| Formula | Case | Functional | Remark | Bond dissociation energy at 0 K [eV] |
|---|---|---|---|---|
| loss of CH<sub>3</sub> from CH<sub>3</sub>CO to give CO in the gas phase | parent molecule: acetyl radical | PBE0-D3(BJ)//ωB97X-D3(BJ) | not checked against measurements | 0.77 |